Within PBE+D3(BJ), a neutral native hafnium interstitial in HfSSe (P2/m, #10) (24-atom cell) is found to have a maximum change in position of a host atom of 0.113 Å.
The (010) surface plane of zirconium orthogermanate (Cmmm, #65) (13.4 Å film) was studied in PBE (remark: doubtful: it includes the strain energy of another functional's geometry), where its surface energy equals 0.88 J/m^2.
Within PBE+D3(BJ), a substitutional arsenic impurity at the tellurium site in ordered MoS1.5Te0.5 (P3m1, #156) (1 in 4) (remark: doubtful) is found to have a M_tot per cell of 0.226 μB and a largest single-site spin moment (m_max) of 0.024 μB.
Within r2SCAN, CGa2N7Sc6 (Cm, #8) (close pair) is found to have a shortest C···C pair distance d_min of 2.096 Å.